First-principles data

According to PET-MAD-S 1.6 (machine-learned potential), MgPdPt2N3F3 (space group Pm) has an average volume per atom of 13.1 A^3/atom.
At the EAM (force field) level, FeCoAl2 (space group Fm-3m) shows an average volume per atom of 13.2 A^3/atom.